Calculated properties

With ωB97M-V//ωB97X-D3(BJ), we obtain for the gas-phase dissociation ZnCl(OiPr)⁻ → ZnCl + OiPr⁻ (remark: not checked against measurements) a 0 K dissociation energy of 2.63 eV. Calculations on the unimolecular decomposition of gaseous Ru(OAc)⁻ to OAc and the atomic anion Ru⁻ with ωB97M-V//ωB97X-D3(BJ) (remark: not checked against measurements; an atom's spin-orbit lowering may be too small) yield a 0 K dissociation energy of 3.83 eV.